r2SCAN+rVV10 gives the band of the Hf-N stretch of N bonded to two C and Hf (mixed with the rock of CH3 bonded to N; symmetric N-C stretch of CH3 bonded to N; one mode per cell) at the reacting site before the step O-H* + (O)2Hf(C5H5)(NMe2)* → (O)3Hf(C5H5)* + HNMe2 (earlier: HfCp(NMe2)3 binds at O-H and loses NMe2 as HNMe2, then the grafted group loses NMe2 as HNMe2 to another O-H) on OH-terminated amorphous SiO₂ (4.1 OH nm⁻²) (1.5 nm² cell) (remark: not checked against measurements; one small patch, and a learned potential made the glass) an integrated IR absorption intensity per cell, polarised along the surface normal of 1.7 km/mol.